Computed values

crystal, symmetry, system, theory, photon energy at the acceptor emission maximum [eV], defect capture barrier E_b (classical) [eV]
W5Rh3Bi3O24, P1, Nb(W), "the study of a defect (r2SCAN, against HSE06's band edges, with one trapped carrier's self-interaction removed)", 1.46, 1.25